Calculated properties

compound, symmetry, case, theory, remark, result
amorphous InGaZnO4 with 6.9 OH per nm², -, "band of the bend of OH bonded to Ga (mixed with the rock of CH3 bonded to Si; one mode per cell) at the reacting site after the step O-H* + SiMe3(NMe2) → O-SiMe3* + HNMe2, 1.2 nm² cell", rev-vdW-DF2, "not checked against measurements; one small patch, and a learned potential made the glass; the product may have lower forms", out-of-plane IR intensity per cell 7.5 km/mol
"amorphous multicomponent oxide with In, Ga and Zn cations in a mole ratio of 1:4:1", -, "Ga atom (with a share of the trapped electrons; neighbours O at 1.96, 2.04, 2.07 and 2.17 Å; nearest metal Ga at 2.87 Å; 1.81 Å from the defect) at an O vacancy holding one H (charge -1; as H on metal; the missing O was bonded to 1 In and 2 Ga; nearest metals In at 1.8 Å, Ga at 1.8 Å, Ga at 2.4 Å, Ga at 3.2 Å and Ga at 3.3 Å)", LAK ΔSCF on r2SCAN geometries, "not checked against measurements; a learned potential made the glass; metals trap two of the electrons, and in HSE06 such forms are almost never as stable as charge +1; without the cell's charged background, about 0.2 eV higher per unit of positive charge", ΔE_B(Ga 2p) with respect to the pristine-film Ga average -0.40 eV
baddeleyite-type HfO2, -, "La_{Hf}–La_{Hf} pair, charge -1, spin 1/2, about C1 symmetry, nucleus: La with 7 O at 2.20 to 2.54 Å, part of the defect, 2.54 Å from the atom with the most spin", r2SCAN on HSE06 geometries, this charge is never the stable one; the isotropic part lacks core polarization, isotropic HFCC for lanthanum-139 35.6 MHz; anisotropic ¹³⁹La hyperfine coupling constant b (A∥ = a + 2b) 18.2 MHz
gas-phase ligand-exchange reaction Sn(CH3)4 + BH3 → SnH(CH3)3 + BH2CH3, -, -, transition-state theory with Eckart tunneling on ωB97M-V//ωB97X-D3(BJ), not checked against measurements, base-10 logarithm of the high-pressure-limit probability of reaction per collision at 100 °C -6.4; base-10 logarithm of the high-pressure-limit probability of reaction per collision at 200 °C -5.8; base-10 logarithm of the high-pressure-limit probability of reaction per collision at 300 °C -5.4; base-10 logarithm of the high-pressure-limit probability of reaction per collision at 400 °C -5.0
wurtzite AlN, -, "Zr_{Al}–Y_{Al} pair, charge +1, atom: Zr with 5 N at 2.03 to 2.76 Å, part of the defect", DFT-r2SCAN, -, ground-state partial charge on zirconium from Bader analysis 2.25 e
substitutional Ni on the Sc site at the Al3Sc(111)/Ti(0001) coincidence interface, -, "one solute atom per 0.87 nm², with Ti strained -1.6% and -1.6% to fit a 1:4 surface-cell match at 0° rotation", RPBE, "not checked against measurements; an idealized interface, with no sites tried inside the Ti", solute segregation energy to the energetically preferred site from a substitutional site in bulk Al3Sc (negative if bound) -0.89 eV
reaction Ir(MeCp)(cod)* → Ir(cyclo[C(CH2)CHCHCHCH])(cod)* + H* on Ir(111) precovered with 5.0 O per nm², -, "1.61 nm² cell, cod: 1,5-cyclooctadiene", RPBE//rev-vdW-DF2, "the reactant is unbound in this method, so this means little", activation energy (E_a) relative to the adsorbed reactant state 0.96 eV
orthorhombic ordered Mg0.5Zn0.5O, Pmc2_1, "Co_{i} center, chemically ordered alloy, elemental reservoirs (Δμ_i = 0 for all species)", DFT-HSE06, a lower state may be missing; a hybrid suits this metal reservoir poorly; not checked against measurements, formation energy for E_F in the middle of the band gap 1.16 eV; ground-state defect charge for E_F − E_V = E_g/2 2 e; formation energy at the VBM for charge state +2 -2.71 eV; formation energy at the VBM for charge state +1 0.13 eV
zinc-blende ZnS, F-43m, "Al on Zn's site next to interstitial H, charge 0, C3v symmetry, local vibrational mode: the 2nd highest of 5, a bend or wag of H across its bond to Al, 2-fold degenerate", RPBE at r2SCAN's lattice, -, "harmonic mode frequency ω (64-site supercell, Brillouin zone sampled at one point) 872 cm⁻¹"
amorphous oxide of Ga and Zn in the atomic ratio 1:1, -, "Ga atom (bonded to 4 O; 2.97 Å from the defect) at an O vacancy (charge 0; the missing O was bonded to 1 Ga and 3 Zn; nearest metals Zn at 1.6 Å, Ga at 1.6 Å, Zn at 1.8 Å, Ga at 3.0 Å and Zn at 3.0 Å)", DFT-r2SCAN, such values missed their lab check; a learned potential made the glass, ⁷¹Ga quadrupole coupling C_Q (eQV_zz/h) 20.4 MHz; quadrupole asymmetry parameter η 0.29
La-substituted polar orthorhombic HfO2 with La on 6.25% of cation sites and 1.56% of the O sites vacant to compensate it, -, "in-plane lattice fixed to the polar phase's (001) plane at +1% biaxial strain, most stable orientation of this phase, one Hf30La2O63 special quasirandom structure", HSE06 on r2SCAN+rVV10 geometries, not checked against measurements, theoretical bandgap (counting any defect levels) 5.07 eV
a free-standing (110) film of 8 cation layers cut from tetragonal (P42/nmc) ZrO2, -, "indexed on a 3.6 × 3.6 × 5.2 Å cell, with 2 × (O replaced by 2 F) on each face per 26 Å² cell", LDA on r2SCAN+rVV10 geometries, not checked against measurements; the bare film is only metastable; it may have no barrier to the lower form; only metastable, "substitution energy per O replaced with 2 F, relative to the clean slab, with HF as reactant and H2O as by-product (negative if exothermic) -2.869 eV"
single Ga-for-N substitution in the top atomic plane of a TiN(100) slab, -, Ga moves off-site on relaxation, rev-vdW-DF2, "run without spin, though it may be magnetic", Ga height above the topmost atoms of the clean surface 1.30 Å; off-site displacement of Ga 1.30 Å; shortest Ga–Ti distance 2.64 Å; AIM atomic charge q_Ga -0.83 e; max. host atom displacement 0.14 Å
4H-SiC, -, "Sc_{Si}–Mg_{Si} pair, 4H polytype, charge 0, spin 3/2, on the hexagonal site of Si and the quasi-cubic site of Si, about Cs symmetry, nucleus: Si with 4 C at 1.85 to 1.89 Å, 3.49 Å from the atom with the most spin, mean of 2 alike", DFT-HSE06, the ground state is unsure; the isotropic part lacks core polarization, eigenvalue of A(²⁹Si) closest to zero 7.73 MHz; ²⁹Si A-tensor principal component of second-largest magnitude 8.96 MHz; ²⁹Si HF tensor principal value A_ii (largest in magnitude) 9.29 MHz
intact Si–O bond close to the interface of SiO2 on Si0.75Ge0.25(001) strained to the Si lattice, -, "0.8 Å into the amorphous SiO2 from interface 1, total charge 0, reaction: Si-O + HF → Si-F + H-O", RPBE + transition-state theory with a kT/h prefactor, one path at one site in one model; not checked against measurements, "log10(k_f/s⁻¹) with zero-point energy correction at 125 °C -7.0; log10(k_f/s⁻¹) with zero-point energy correction at 400 °C 1.3; log10 k_r (s⁻¹, ZPE-corrected, T = 125 °C) 10.2; log10 k_r (s⁻¹, ZPE-corrected, T = 400 °C) 11.5"
"aqueous conversion of [Fe(C4H5NO4)(H2O)3]⁺ (distorted octahedral, sextet, ligand bound by 1 amine N and 2 carboxyl O) to [Fe(C4H5NO4)(H2O)4]⁺ (capped trigonal prismatic, sextet, ligand bound by 1 amine N and 2 carboxyl O)", -, "balanced by liquid water; ligand, in any protonation state: iminodiacetate", LC-ωPBE-D3(BJ)/SMD//B3LYP-D4 with no outer waters, not checked against measurements, standard Gibbs free energy change at 25 °C 32.1 kJ/mol